DFT results

compound  case  theory  remark  E_seg from atomic layer 5 to atomic layer 2 (negative if favourable) [eV]  seg. energy (5th → 3rd atomic plane, negative if the 3rd is preferred) [eV]  E_seg(5→4) (negative = favourable) [eV]  segregation energy from the fifth atomic layer to the top atomic layer, with that site's H gone to the gas as ½ H2 (negative if favourable) [eV]
H-terminated (110) face of diamond  neutral As atom on C's site, 1.07 nm² surface cell  HSE06-D3(BJ)//r2SCAN+rVV10  r2SCAN+rVV10 missed its lab check; a carrier lies partly on the slab's underside; its electronic state is in doubt  -0.94  -0.25  -0.05  -5.36